First-principles data

1. bare monoclinic ZrO2(-111), surface Zr atom (bonded to 6 O, and to N of the adsorbate; 0.8 Å below the adsorbate-free surface's top heavy atom) beside the adsorbed product of the step SiMe3(NMe2) → SiMe3* + NMe2*, coverage 0.75 per nm²: PBEsol ΔSCF on r2SCAN+rVV10 geometries (remark: its lab check passed, but had no case like this; the product may have lower forms; less sure for a transition metal in a compound) ΔBE(Zr 3d5/2) vs. the substrate peak 0.14 eV
2. a-SiO₂ with OH coverage of 4.1 nm⁻², Zr atom (in ClZr; bonded to Cl, and to 3 O of the surface) of the adsorbed product of the step O-H* + (O)2ZrCl2* → (O)3ZrCl* + HCl (earlier: ZrCl4 binds at O-H and loses Cl as HCl, then the grafted group loses Cl as HCl to another O-H), adsorbed at a surface density of 0.69 × 10¹⁴ per cm²: r2SCAN ΔSCF on r2SCAN+rVV10 geometries (remark: not checked against measurements; one small patch, and a learned potential made the glass; the surface is metastable, as it has a lower form; the product may have lower forms; less sure for a transition metal in a compound) Zr 3d5/2 CLS relative to Zr coordinated to 4 Cl in an isolated ZrCl₄ molecule -0.85 eV, ΔBE_initial(Zr 3d5/2) vs. Zr bonded to 4 Cl in ZrCl₄(g) -0.54 eV, Zr 3d5/2 BE shift due to final-state effects, referenced to Zr with 4 bonded Cl neighbors in ZrCl₄ vapor -0.31 eV
3. clean α-Al₂O₃(0001), Zr atom (bonded to 4 N, and to 3 O of the surface) of intact adsorbed Zr(NMe2)4, adsorbed at a surface density of 0.73 × 10¹⁴ per cm²: PBEsol ΔSCF on r2SCAN+rVV10 geometries (remark: not checked against measurements; less sure for a transition metal in a compound) core-level Zr 3d5/2 binding-energy shift (relative to Zr bonded to 4 N in gaseous Zr(NMe2)4) 1.69 eV
4. bare Ru(0001), Zr atom (bonded to 3 N and 5 C) of intact adsorbed ZrCp(NMe2)3, coverage 0.99 per nm²: r2SCAN ΔSCF on r2SCAN+rVV10 geometries (remark: not checked against measurements; less sure for a transition metal in a compound) core-level Zr 3d5/2 binding-energy shift (relative to Zr bonded to 3 N and 5 C in gaseous ZrCp(NMe2)3, after adding the adsorbate-free surface's work function) 0.08 eV, initial-state part of the Zr 3d5/2 shift (relative to Zr bonded to 3 N and 5 C in gaseous ZrCp(NMe2)3, after adding the adsorbate-free surface's work function) 2.62 eV, final-state (screening) part of the Zr 3d5/2 shift (relative to Zr bonded to 3 N and 5 C in gaseous ZrCp(NMe2)3, after adding the adsorbate-free surface's work function) -2.54 eV